Computed values

When an ordered monolayer of the alkene C6H12 (Ge-H* + R-CH=CH2 → Ge-CH2CH2R*, R = butyl) on Ge(111), with one H on each top Ge atom (3.61 molecules per nm², 1 per cell) is calculated with rev-vdW-DF2 (remark: this kind of calculation missed its lab check; such tilts were far too large), the angle between the chain axis and the surface normal is 51 degrees.
When an F atom (bonded to Si; F-Si 1.63 Å) of intact adsorbed SiF4 on bare m-ZrO2(-111) surface (at a coverage of 0.75/nm²) is calculated with HSE06 ΔSCF on r2SCAN+rVV10 geometries (remark: not checked against measurements; at best metastable, as a reacted form is lower), the F 1s binding energy minus that of F bonded to Si in gaseous SiF4 is -4.10 eV.
When the Si-Si pair (Si_Hf–Si_Hf) in ordered Hf0.5Zr0.5O2 [Pc] (polar orthorhombic phase, Hf and Zr in alternate (001) planes, charge -1, spin 1/2, about C1 symmetry, nucleus: Hf with 7 O at 2.04 to 2.33 Å, 3.53 Å from the atom with the most spin) is calculated with HSE06 hybrid DFT (remark: hardly checked against measurements for such a metal; this charge is never the stable one; the isotropic part lacks core polarization), the principal component of A(¹⁷⁷Hf) with the smallest absolute value is 6.90 MHz, the principal component of A(¹⁷⁷Hf) with the second-largest magnitude is 7.80 MHz and the largest-magnitude principal value of the ¹⁷⁷Hf hyperfine tensor is 8.08 MHz.
When the bond-breaking step SiH(CH3)3* → Si(CH3)3* + hydrogen adatom on molybdenum (110) with a preadsorbed N(CH3)2 density of 4.5 nm⁻² (1.12 nm² of surface per periodic cell) is calculated with harmonic transition-state theory on r2SCAN+rVV10//rev-vdW-DF2 (remark: the same calculation in rev-vdW-DF2 missed its lab check on clean surfaces' barriers; the layer rearranges into a higher form than its reference, and a lower one may exist; may be too fast, as any rise to the separated fragments isn't counted), the log10 k_fwd (s⁻¹) at 200 °C is -1.7, the log10 k_fwd (s⁻¹) at 300 °C is 0.4, the log10 k_fwd (s⁻¹) at 400 °C is 1.9 and the log10(reaction probability per collision from the gas) at 300 °C, site blocking by the layer ignored is -12.4.